Calculated properties

1. CoNi5 (P-62m), +1% biaxial strain in the (0001) plane: TM electronic density of states near the Fermi level (within about 0.2 eV) 1.494 states/eV per atom, degree of spin polarisation around EF -79.21 %, maximum local spin moment 1.871 Bohr magnetons
2. C4H6O2 (Fdd2, no. 43): TM theoretical band-gap energy 4.84 eV